Simulation summary

In$_{12}$P$_{6}$As$_{3}$Bi$_{2}$Sb in P1
functional: HSE
remark: doubtful: it includes the strain energy of another functional's geometry
alloy formation enthalpy from the Cm parent compounds In$_{4}$P$_{2}$AsSb and In$_{4}$P$_{2}$AsBi: 2.228 meV per atom